DFT results

Task: estimate the r²SCAN + T-matrix and Boltzmann transport result for Si-site Cr in 3C-silicon carbide in No. 216 (neutral charge state, spin moment 2 μ<sub>B</sub>, defect density 1×10²⁰ cm⁻³) (remark: this method missed its lab check; leaves out scattering by the defect's spin or reorientation).
Answer: avg. phonon-defect scattering rate (ΔIFC only, f = 2 THz) 0.056 ns⁻¹, avg. phonon-defect scattering rate (ΔIFC only, f = 3 THz) 0.29 ns⁻¹, avg. phonon-defect scattering rate (ΔIFC only, f = 4 THz) 0.98 ns⁻¹, avg. phonon-defect scattering rate (ΔIFC only, f = 6 THz) 6.2 ns⁻¹, avg. phonon-defect scattering rate (ΔIFC only, f = 8 THz) 49 ns⁻¹ and avg. phonon-defect scattering rate (ΔIFC only, f = 12 THz) 33 ns⁻¹